Simulation summary

## bare β-Si3N4(10-10), Br atom (bonded to H, and to Si of the surface) of intact adsorbed HBr, coverage 0.76 per nm²
r2SCAN ΔSCF on r2SCAN+rVV10 geometries results
remark: not checked against measurements; at best metastable, as a reacted form is lower
initial-state part of the Br 3d5/2 shift (relative to Br bonded to H in gaseous HBr): 2.61 eV